## HfO2(001) (monoclinic, hydroxylated, bridging OH at 7.6 nm⁻²), surface Hf atom (bonded to 5 O, and to F of the adsorbate; 1.2 Å below the adsorbate-free surface's top heavy atom) beside reacted MoF6 (split into F5MoO (with O from the slab, on Hf) and F (on Hf)), coverage 0.95 per nm²
PBEsol ΔSCF on r2SCAN+rVV10 geometries results
remark: its lab check passed, but had no case like this; other products may be lower; less sure for a transition metal in a compound
Hf 4f7/2 relative binding energy (substrate line set to zero): 0.61 eV

## bare Ru(0001) slab, Hf atom (bonded to H and 8 C, and to 4 Ru of the surface) of intact adsorbed HfCp2Me2, coverage 0.99 per nm²
r2SCAN ΔSCF on r2SCAN+rVV10 geometries results
remark: not checked against measurements; partly dissociated, with a bond stretched by over 18%; less sure for a transition metal in a compound
core-level Hf 4f7/2 binding-energy shift (relative to Hf bonded to 12 C in gaseous HfCp2Me2, after adding the adsorbate-free surface's work function): -0.53 eV
initial-state part of the Hf 4f7/2 shift (relative to Hf bonded to 12 C in gaseous HfCp2Me2, after adding the adsorbate-free surface's work function): 2.13 eV
final-state (screening) part of the Hf 4f7/2 shift (relative to Hf bonded to 12 C in gaseous HfCp2Me2, after adding the adsorbate-free surface's work function): -2.66 eV

## bare Ta(110) slab, Hf atom (bonded to 4 Cl, and to 2 Ta of the surface) of intact adsorbed HfCl4, coverage 0.81 per nm²
PBEsol ΔSCF on r2SCAN+rVV10 geometries results
remark: not checked against measurements; partly dissociated, with a bond stretched by over 18%; less sure for a transition metal in a compound
XPS chemical shift of Hf 4f7/2 vs. Hf bonded to 4 Cl in HfCl4(g) (adsorbate-free surface work function added): -3.98 eV

## diamond(111):H with one H bonded to every top-layer C, Hf atom (in Cl3Hf; bonded to 3 Cl, and to C of the surface) of the adsorbed product of the step C-H* + HfCl4 → C-HfCl3* + HCl, coverage 1.14 per nm²
r2SCAN ΔSCF on r2SCAN+rVV10 geometries results
remark: not checked against measurements; the product may have lower forms; less sure, as electrons probably drifted into a level that the hole pulls down; less sure for a transition metal in a compound
Hf 4f7/2 BE shift from Hf with 4 bonded Cl neighbors in HfCl4 vapor: -2.75 eV
Hf 4f7/2 BE shift due to final-state effects, referenced to Hf with 4 bonded Cl neighbors in HfCl4 vapor: -1.77 eV

## Si0.5Ge0.5(100) with every Si–Ge dimer saturated by OH (on Si) and H (on Ge), adjacent dimers in a row oppositely oriented, Hf atom (in C8H25HfN4; bonded to 4 N, and to O of the surface) of reacted Hf(NMe2)4 (turned into C8H25HfN4 (with H from the slab, on O)), coverage 0.82 per nm²
HSE06 ΔSCF on r2SCAN+rVV10 geometries results
remark: not checked against measurements; one random arrangement of the alloy; other products may be lower; less sure for a transition metal in a compound
Hf 4f7/2 chemical shift ΔEB relative to Hf with 4 N nearest neighbours in Hf(NMe2)4 vapour: -0.40 eV

## bare Co(0001) slab, Hf atom (bonded to 10 C and 2 Cl, and to 2 Co of the surface) of intact adsorbed HfCp2Cl2, coverage 1.19 per nm²
r2SCAN ΔSCF on r2SCAN+rVV10 geometries results
remark: not checked against measurements; less sure for a transition metal in a compound
core-level Hf 4f7/2 binding-energy shift (relative to Hf bonded to 2 Cl and 10 C in gaseous HfCp2Cl2, after adding the adsorbate-free surface's work function): -0.73 eV
initial-state part of the Hf 4f7/2 shift (relative to Hf bonded to 2 Cl and 10 C in gaseous HfCp2Cl2, after adding the adsorbate-free surface's work function): 1.76 eV
final-state (screening) part of the Hf 4f7/2 shift (relative to Hf bonded to 2 Cl and 10 C in gaseous HfCp2Cl2, after adding the adsorbate-free surface's work function): -2.49 eV

## bare NiSi (010) substrate (Pnma axes, b < a, c), Hf atom (bonded to 4 I, and to 3 Si and 4 Ni of the surface) of intact adsorbed HfI4, coverage 0.89 per nm²
PBEsol ΔSCF on r2SCAN+rVV10 geometries results
remark: not checked against measurements; the thin slab distorts; the surface is metastable, as it has a lower form; partly dissociated, with a bond stretched by over 18%; at best metastable, as a reacted form is lower; less sure for a transition metal in a compound
XPS chemical shift of Hf 4f7/2 vs. Hf bonded to 4 I in HfI4(g) (adsorbate-free surface work function added): -2.95 eV

## wurtzite ZnO(10-10) fluorinated to 11.9 F/nm², Hf atom (bonded to 4 Cl, and to O and F of the surface) of intact adsorbed HfCl4, coverage 0.75 per nm²
HSE06 ΔSCF on r2SCAN+rVV10 geometries results
remark: not checked against measurements; the surface is metastable, as it has a lower form; at best metastable, as a reacted form is lower; a bond of the surface opens; less sure for a transition metal in a compound
Hf 4f7/2 BE shift from Hf with 4 bonded Cl neighbors in HfCl4 vapor: -0.05 eV

## Ge(100)-(2×1), with one H on each dimer atom, Hf atom (bonded to 4 Cl and H) of intact adsorbed HfCl4, coverage 0.78 per nm²
r2SCAN ΔSCF on r2SCAN+rVV10 geometries results
remark: not checked against measurements; less sure, as electrons probably drifted into a level that the hole pulls down; less sure for a transition metal in a compound
Hf 4f7/2 BE shift from Hf with 4 bonded Cl neighbors in HfCl4 vapor: -2.00 eV
Hf 4f7/2 BE shift due to final-state effects, referenced to Hf with 4 bonded Cl neighbors in HfCl4 vapor: -1.66 eV

## ZrO2(001) (monoclinic, hydroxylated, bridging OH at 7.5 nm⁻²), Hf atom (in C6H17HfN2O; bonded to 2 N and O, and to 3 O of the surface) of the adsorbed product of the step O-Hf(NEtMe)3* + H2O → O-Hf(NEtMe)2(OH)* + HNEtMe (earlier: Hf(NEtMe)4 binds at O-H and loses NEtMe as HNEtMe), coverage 0.93 per nm²
r2SCAN ΔSCF on r2SCAN+rVV10 geometries results
remark: not checked against measurements; the product may have lower forms; less sure for a transition metal in a compound
Hf 4f7/2 core-level shift (CLS) referenced to Hf coordinated by 4 N in the free Hf(NEtMe)4 molecule: 0.55 eV
initial-state Hf 4f7/2 binding-energy shift with respect to Hf bonded to 4 N in the gas-phase Hf(NEtMe)4 molecule: 1.31 eV
final-state effect on the Hf 4f7/2 core-level binding-energy shift relative to Hf bonded to 4 N in gas-phase tetrakis(ethylmethylamido)hafnium (TEMAH): -0.76 eV